DFT results

ZrIr3B4 (space group No. 176); DFT-r2SCAN; D(E) averaged from about 0.4 eV below to about 0.4 eV above E_F: 0.255 states/eV per atom
ScGe2Sb3Te8 (space group No. 8), sheet, 1-layer; r2SCAN+rVV10; enthalpy of formation: -0.10 eV atom⁻¹
Mg4IrPtAl2 (space group P-6m2), (11-20) surface, 10.8 Å film; r2SCAN+SOC (remark: doubtful: it includes the strain energy of another functional's geometry); surface energy: 1.41 J/m2
HfIr2Zn(110) (space group No. 225), 6.6 Å thick layer; vdW-DF3-opt2; vacuum work function: 4.80 eV
PbN3Br (space group No. 62); WC; computed smallest valence-to-conduction band gap at the same k-point: 2.884 eV
WAg(010) (space group No. 67), 8.9 Å thick layer; EAM (force field); surface energy: 1.58 J/m2
Y8PtSe3S4 (space group R-3m), neutral B interstitial, 32-atom cell; DFT-r2SCAN; D(E) averaged from about 0.4 eV below to about 0.4 eV above E_F: 0.422 states/eV per atom
HgZn4S4Se (space group No. 44); DFT-HSE06; computed smallest valence-to-conduction band gap at the same k-point: 2.171 eV
EuHg3, (0001) film, approx. thickness 8 Å, Cd instead of the outermost Eu; DFT-HSE06; largest local magnetic moment (spin contribution): 7.124 μ_B
HfPdSi (space group No. 11), neutral point defect V_Hf (next to 5 Hf, 5 Pd and 5 Si), 36-atom host supercell; DFT-HSE06; D(E) averaged from about 0.4 eV below to about 0.4 eV above E_F: 0.241 states/eV per atom
ordered Hg0.25Zn0.75S (space group No. 160), neutral point defect Hg_Zn (site 2 of 6), 48 atoms per supercell, pure elements as reference; DFT-PBEsol; energy of formation: 1.30 eV
Ta8Ru(100) (space group No. 139), 9.7 Å thick layer; r2SCAN+SOC; D(E) averaged from about 0.2 eV below to about 0.2 eV above E_F: 0.885 states/eV per atom
In2AlN3 (space group No. 156), neutral point defect V_Al (site 2 of 2), 36-atom host supercell; DFT-r2SCAN; total spin magnetic moment of the cell: 2.998 μ_B; largest local magnetic moment (spin contribution): 0.562 μ_B
Pt4Ag5 (space group I4/mmm); EAM (force field); mean atomic volume: 15.6 Å³ per atom
Ag8Sn3 (space group No. 12); DFT-PBEsol; enthalpy of formation: -0.02 eV atom⁻¹
HfS2Cl2 (space group No. 12), sheet, 2-layer; r2SCAN+D3(BJ); ionization energy: 6.29 eV
InGa2Al2P5(100) (space group No. 119), 7.8 Å thick layer; DFT-PBEsol; average distance from each atom to its closest neighbor: 2.357 Å; film thickness measured between the outermost atomic centers: 6.520 Å; minimum interatomic distance: 2.318 Å
KLaSSe(11-20) (space group No. 160), 8.6 Å thick layer; DFT-PBEsol; surface energy: 0.64 J/m2
4H-NbSe2, point defect Sn_Nb (site 1 of 3), site fraction 1/16; r2SCAN+SOC (remark: doubtful: the cells may differ in a second way, such as a distortion that only some of them made, so their differences needn't come from the stated change); D(E) averaged from about 0.4 eV below to about 0.4 eV above E_F: 0.627 states/eV per atom
Cu5Al, (10-10) film, ~8 Å slab cut parallel to {11-20} of the hexagonal parent structure, with Co occupying the outermost Cu sites; PBEsol+DMFT; largest local d moment surviving at long times in the paramagnet: 1.332 μ_B; highest instantaneous on-site magnetic moment of the d electrons: 1.711 μ_B; quasiparticle mass enhancement 1/Z: 4.345
WTi5C4Si2 (space group P3m1), neutral Ti vacancy (site 5 of 5), 48-atom cell; GAM; D(E) averaged from about 0.4 eV below to about 0.4 eV above E_F: 0.328 states/eV per atom
Ga3AlB4N8 (space group No. 156), point defect Si_B (site 2 of 4), 25% Si doping; revTPSS (remark: doubtful); total spin magnetic moment of the cell: 0.200 μ_B; largest local magnetic moment (spin contribution): 0.023 μ_B
Ag2CdSnTe2SSe (space group No. 1); M06-2X; optical absorption threshold at 10 per micron: 3.550 eV; reflectance (589 nm): 17.91 %; refractive index at 589 nm: 2.467; k (589 nm): 0.000; refractive index at 193 nm: 2.803; k (193 nm): 1.108
Hf2Nb2In (space group No. 139), point defect Mg_In, site fraction 1/5; DFT-PBEsol; substitution energy E_sub: 0.66 eV